First-principles data

Crystal, Symmetry, System, Method, Remark, ΔE_f [eV atom⁻¹]
SrCd6Zn3Ag, P-6m2, -, r²SCAN, -, -0.1
Ta3W13, Amm2, -, LDA, doubtful: it includes the strain energy of another functional's geometry, -0.1
K2MgZrSeS3, Pm, -, PET-MAD-S 1.6 (machine-learned potential), -, -1.7
Pb2GeBr6, P-31m, "2D form, 1 layer", LDA, doubtful: it includes the strain energy of another functional's geometry, -1.0
Pb2SiGe7, Imm2, -, r²SCAN, -, 0.1
YMn3Al3GaO12, R-3, -, r²SCAN, not the ground state, -2.8
TaW2B6, R-3m, -, MS-PBEl, -, -0.2
Mg2Zn3STe4, R3m, -, MS0, doubtful: it includes the strain energy of another functional's geometry, -0.8
Sc4CSe2S, Cmmm, -, LDA, -, -1.6
MgCd2Zn3Se6, Cm, -, PET-OMAD-S+D3(BJ) (machine-learned potential), -, -0.6
Al3In2P2Sb3, Imm2, -, LDA, doubtful: it includes the strain energy of another functional's geometry, -0.2
Zn4TeSe3, R-3m, -, PET-MAD-S 1.6+D3(BJ) (machine-learned potential), -, -0.7